{"formula": "Ru2Pt", "sg": "#155", "case": "gold dopant on a ruthenium site (next to 6 Pt and 6 Ru), 1 in 16", "xc": "rSCAN", "remark": "doubtful: it includes the strain energy of another functional's geometry", "substitution energy [eV]": 1.29}